First-principles data

1. LaZn₅Ga₇ [No. 5], neutral Zn-site vacancy (next to 7 Ga and 3 Zn), 26 atoms/cell: DFT (PBEsol) DOS within ~0.4 eV of E_F 0.355 states/eV per atom
2. tantalum diselenide (TaSe₂) [No. 187], S incorporated on the Se sublattice (site 1 of 4), 1 of 24 replaced: HSE06+D3(BJ) DOS within ~0.4 eV of E_F 0.548 states/eV per atom